Computed values

When a Ga atom (bonded to 5 O; 3.27 Å from the defect) at interstitial H (charge -1; as H on metal; nearest metals Zn at 1.7 Å, Zn at 1.7 Å, In at 2.6 Å, Ga at 3.3 Å and Zn at 3.3 Å) in amorphous InGaZnO4 is calculated with LAK on r2SCAN geometries (remark: such values missed their lab check; a learned potential made the glass; usually not the lowest form at this charge), the NQCC C_Q for Ga-71 is 13.6 MHz.
We ran r²SCAN on a Ga atom (neighbours O at 1.82, 1.88, 1.94, 2.00 and 2.01 Å; nearest metal Ga at 2.99 Å; 2.38 Å from the defect) at interstitial H (charge +1; as a hydroxyl; nearest metals Ga at 2.4 Å, Ga at 2.5 Å, In at 2.5 Å, In at 2.6 Å and Ga at 3.1 Å) in non-crystalline In-Ga oxide of metal composition In:Ga = 1:1 (remark: such values missed their lab check; a learned potential made the glass) and found that its NQCC C_Q for Ga-71 is -17.6 MHz and its EFG asymmetry parameter η is 0.48.
When a Ga atom (bonded to 4 O; 3.94 Å from the defect) at an O vacancy holding one H (charge -1; as H on metal; the missing O was bonded to 3 Ga; nearest metals Ga at 1.5 Å, Ga at 1.7 Å, Ga at 1.9 Å, Ga at 3.3 Å and Ga at 3.5 Å) in amorphous Ga-Zn oxide (Ga:Zn = 5:1) is calculated with LAK on r2SCAN geometries (remark: such values missed their lab check; a learned potential made the glass; metals trap two of the electrons, and in HSE06 such forms are almost never as stable as charge +1), the NQCC C_Q for Ga-71 is -17.3 MHz.
When a Ga atom (bonded to 4 O; to 5 O without the defect; 2.85 Å from the defect) at interstitial H (charge -1; as H on metal; nearest metals Ga at 1.6 Å, Ga at 1.9 Å, Ga at 2.8 Å, Ga at 2.9 Å and Ga at 2.9 Å) in glassy Ga2O3 is calculated with r²SCAN (remark: such values missed their lab check; a learned potential made the glass; usually not the lowest form at this charge), the NQCC C_Q for Ga-71 is -20.5 MHz and the EFG asymmetry parameter η is 0.53.
We ran HSE06 on r2SCAN geometries on a Ga atom (bonded to 4 O; 3.69 Å from the defect) at an O vacancy holding one H (charge +1; as H on metal; the missing O was bonded to 3 Ga; nearest metals Ga at 1.8 Å, Ga at 2.0 Å, Ga at 2.3 Å, Ga at 3.3 Å and Zn at 3.4 Å) in non-crystalline Ga-Zn oxide of metal composition Ga:Zn = 2:1 (remark: such values missed their lab check; a learned potential made the glass) and found that its NQCC C_Q for Ga-71 is -11.0 MHz.
We ran LAK on r2SCAN geometries on a Ga atom (bonded to 4 O at 1.82 to 1.90 Å) in amorphous In-Ga-Zn-O (In:Ga:Zn = 5:1:3) (pristine structure from quench run 2) (remark: such values missed their lab check; a learned potential made the glass) and found that its NQCC C_Q for Ga-71 is 16.8 MHz.
We ran HSE06 on r2SCAN geometries on a Ga atom (with a share of the trapped electrons; neighbours O at 1.87, 1.89 and 1.93 Å; nearest metal In at 2.60 Å; 3.46 Å from the defect) at interstitial H (charge -1; as a hydroxyl; nearest metals Ga at 2.4 Å, Ga at 2.4 Å, Ga at 2.5 Å, In at 2.7 Å and In at 2.9 Å) in amorphous In-Ga-Zn-O (In:Ga:Zn = 1:4:1) (remark: such values missed their lab check; a learned potential made the glass; metals trap two of the electrons, and in HSE06 such forms are almost never as stable as charge +1; includes a lasting rearrangement of the glass) and found that its NQCC C_Q for Ga-71 is 21.0 MHz and its EFG asymmetry parameter η is 0.51.
When a Ga atom (bonded to 4 O at 1.82 to 1.90 Å) in amorphous In-Ga-Zn-O (In:Ga:Zn = 3:1:1) (pristine structure from quench run 3) is calculated with r²SCAN (remark: such values missed their lab check; a learned potential made the glass), the NQCC C_Q for Ga-71 is 30.0 MHz and the EFG asymmetry parameter η is 0.10.
When a Ga atom (bonded to 4 O; 3.41 Å from the defect) at interstitial H (charge -1; as a hydroxyl; nearest metals In at 2.7 Å, In at 2.8 Å, In at 2.8 Å, Ga at 2.9 Å and Zn at 3.3 Å) in amorphous In-Ga-Zn-O (In:Ga:Zn = 3:1:2) is calculated with LAK on r2SCAN geometries (remark: such values missed their lab check; a learned potential made the glass; it may ionize in a larger cell; metals trap two of the electrons, and in HSE06 such forms are almost never as stable as charge +1), the NQCC C_Q for Ga-71 is -12.2 MHz.
We ran LAK on r2SCAN geometries on a Ga atom (bonded to 4 O; 3.68 Å from the defect) at interstitial H (charge -1; as a hydroxyl; nearest metals Zn at 2.4 Å, Ga at 2.6 Å, Ga at 2.7 Å, Zn at 3.0 Å and Ga at 3.0 Å) in amorphous In-Ga-Zn-O (In:Ga:Zn = 1:1:2) (remark: such values missed their lab check; a learned potential made the glass; metals trap two of the electrons, and in HSE06 such forms are almost never as stable as charge +1) and found that its NQCC C_Q for Ga-71 is 9.3 MHz.
When a Ga atom (bonded to 5 O; to 4 O without the defect; 2.33 Å from the defect) at interstitial H (charge -1; as a hydroxyl; nearest metals Ga at 2.3 Å, In at 2.4 Å, Ga at 2.6 Å, Zn at 2.6 Å and In at 2.6 Å) in amorphous In-Ga-Zn oxide (In:Ga:Zn = 1:2:1) is calculated with HSE06 on r2SCAN geometries (remark: such values missed their lab check; a learned potential made the glass; metals trap two of the electrons, and in HSE06 such forms are almost never as stable as charge +1; includes a lasting rearrangement of the glass), the NQCC C_Q for Ga-71 is 15.8 MHz.
When a Ga atom (bonded to 4 O; to 5 O without the defect; 2.58 Å from the defect) at an O vacancy (charge +2; the missing O was bonded to 3 Ga; nearest metals Ga at 2.1 Å, Ga at 2.6 Å, Ga at 2.7 Å, Ga at 3.1 Å and Ga at 3.4 Å) in amorphous In-Ga oxide (In:Ga = 1:5) is calculated with LAK on r2SCAN geometries (remark: such values missed their lab check; a learned potential made the glass; includes a lasting rearrangement of the glass), the NQCC C_Q for Ga-71 is 16.6 MHz.
We ran HSE06 on r2SCAN geometries on a Ga atom (bonded to 4 O; 2.48 Å from the defect) at interstitial H (charge -1; as a hydroxyl; nearest metals Ga at 2.5 Å, Zn at 2.7 Å, In at 2.7 Å, Zn at 3.1 Å and In at 3.2 Å) in amorphous In-Ga-Zn-O (In:Ga:Zn = 4:1:1) (remark: such values missed their lab check; a learned potential made the glass; it may ionize in a larger cell; metals trap two of the electrons, and in HSE06 such forms are almost never as stable as charge +1) and found that its NQCC C_Q for Ga-71 is 22.4 MHz.
We ran r2SCAN with semicore states on a Ga atom (bonded to 6 O at 1.89 to 2.28 Å) in non-crystalline In-Ga oxide of metal composition In:Ga = 1:2 (pristine structure from quench run 2) (remark: such values missed their lab check; a learned potential made the glass; the sign means little, as η is near 1) and found that its NQCC C_Q for Ga-71 is -13.9 MHz.
We ran r²SCAN on a Ga atom (bonded to 4 O at 1.81 to 1.91 Å) (the lower in coupling of 2 such) in amorphous In-Ga-Zn-O (In:Ga:Zn = 2:2:1) (pristine structure from quench run 8) (remark: such values missed their lab check; a learned potential made the glass) and found that its NQCC C_Q for Ga-71 is -22.8 MHz and its EFG asymmetry parameter η is 0.30.
When a Ga atom (bonded to 4 O; to 5 O without the defect; 2.01 Å from the defect) at an O vacancy (charge 0; the missing O was bonded to 1 In, 1 Ga and 1 Zn; nearest metals In at 1.9 Å, Zn at 2.0 Å, Ga at 2.0 Å, Zn at 3.2 Å and Zn at 3.3 Å) in amorphous In-Ga-Zn-O (In:Ga:Zn = 1:1:4) is calculated with HSE06 on r2SCAN geometries (remark: such values missed their lab check; a learned potential made the glass; it may ionize in a larger cell), the NQCC C_Q for Ga-71 is -12.5 MHz.